| compound | symmetry | method | width of hyperbolic range [eV] | mean interband ε2 from 800 to 2500 nm |
|---|---|---|---|---|
| Ba3CuAu3 | Imm2 | r²SCAN | 0.00 | 22 |
| tetragonal Sr₂ScPt₄Sn₃ | P4̄m2 | r²SCAN | 0.00 | 36 |